Calculated properties

Q: What does DD-RSH-CAM with spin-orbit coupling give for La2ZrSe5 in Pnma?
A: The calculated DD-RSH-CAM minimum direct gap minus fundamental gap is 0.00 eV.

Q: What does DD-RSH-CAM with spin-orbit coupling give for kesterite-type Cu₂ZnSiTe₄?
A: The calculated DD-RSH-CAM minimum direct gap minus fundamental gap is 0.22 eV.

Task: estimate the DD-RSH-CAM with spin-orbit coupling result for Ag₃AuO₂ in R-3m.
Answer: calculated DD-RSH-CAM minimum direct gap minus fundamental gap 0.05 eV

Task: estimate the DD-RSH-CAM with spin-orbit coupling result for InGa₃N₄ in Cm.
Answer: calculated DD-RSH-CAM minimum direct gap minus fundamental gap 0.00 eV

Q: What does DD-RSH-CAM with spin-orbit coupling give for chalcopyrite silver gallium selenide?
A: The calculated DD-RSH-CAM minimum direct gap minus fundamental gap is 0.00 eV.

Task: estimate the DD-RSH-CAM with spin-orbit coupling result for Ge₂SiO₆ in Ibam.
Answer: calculated DD-RSH-CAM minimum direct gap minus fundamental gap 0.03 eV

Task: estimate the DD-RSH-CAM with spin-orbit coupling result for BiNbO4 in Pnna.
Answer: calculated DD-RSH-CAM minimum direct gap minus fundamental gap 0.04 eV

Q: What does DD-RSH-CAM with spin-orbit coupling give for In₃AlN₄ in Pmn2₁?
A: The calculated DD-RSH-CAM minimum direct gap minus fundamental gap is 0.00 eV.

Q: What does DD-RSH-CAM with spin-orbit coupling give for HgCd4Ga2Se8 in I-4m2?
A: The calculated DD-RSH-CAM minimum direct gap minus fundamental gap is 0.00 eV.

Task: estimate the DD-RSH-CAM with spin-orbit coupling result for orthorhombic zinc silicon nitride.
Answer: calculated DD-RSH-CAM minimum direct gap minus fundamental gap 0.37 eV

Task: estimate the DD-RSH-CAM with spin-orbit coupling result for Bi2Mg4O9 in P-3c1.
Answer: calculated DD-RSH-CAM minimum direct gap minus fundamental gap 0.00 eV

Q: What does DD-RSH-CAM with spin-orbit coupling give for AgC₆O₂N₂H₅S in P2₁/c?
A: The calculated DD-RSH-CAM minimum direct gap minus fundamental gap is 0.09 eV.

Q: What does DD-RSH-CAM with spin-orbit coupling give for MgHgTe₂ in I-42d?
A: The calculated DD-RSH-CAM minimum direct gap minus fundamental gap is 0.00 eV.

Task: estimate the DD-RSH-CAM with spin-orbit coupling result for AgMg₂AlTe₄ in I-42m.
Answer: calculated DD-RSH-CAM minimum direct gap minus fundamental gap 0.00 eV

Task: estimate the DD-RSH-CAM with spin-orbit coupling result for YAB (YAB) in R32.
Answer: calculated DD-RSH-CAM minimum direct gap minus fundamental gap 0.03 eV

Task: estimate the DD-RSH-CAM with spin-orbit coupling result for BaGaF₅ in P2₁2₁2₁.
Answer: calculated DD-RSH-CAM minimum direct gap minus fundamental gap 0.00 eV

Q: What does DD-RSH-CAM with spin-orbit coupling give for LiBiS2 in R-3m?
A: The calculated DD-RSH-CAM minimum direct gap minus fundamental gap is 0.00 eV.

Q: What does DD-RSH-CAM with spin-orbit coupling give for Zn₂AuAlS₄ in I-42m?
A: The calculated DD-RSH-CAM minimum direct gap minus fundamental gap is 0.00 eV.

Task: estimate the DD-RSH-CAM with spin-orbit coupling result for chalcopyrite MgSiAs2 in I-42d.
Answer: calculated DD-RSH-CAM minimum direct gap minus fundamental gap 0.00 eV

Task: estimate the DD-RSH-CAM with spin-orbit coupling result for Rb₂CaH₄ in I4/mmm.
Answer: calculated DD-RSH-CAM minimum direct gap minus fundamental gap 0.00 eV

Task: estimate the DD-RSH-CAM with spin-orbit coupling result for Mg₂Sn₂Sb₃P in C2.
Answer: calculated DD-RSH-CAM minimum direct gap minus fundamental gap 0.00 eV

Task: estimate the DD-RSH-CAM with spin-orbit coupling result for Zn2SeS in P-4m2.
Answer: calculated DD-RSH-CAM minimum direct gap minus fundamental gap 0.00 eV

Task: estimate the DD-RSH-CAM with spin-orbit coupling result for AgZn₂BO₄ in Pmn2₁.
Answer: calculated DD-RSH-CAM minimum direct gap minus fundamental gap 0.66 eV

Task: estimate the DD-RSH-CAM with spin-orbit coupling result for alpha-Zn2V2O7 in C2/c.
Answer: calculated DD-RSH-CAM minimum direct gap minus fundamental gap 0.15 eV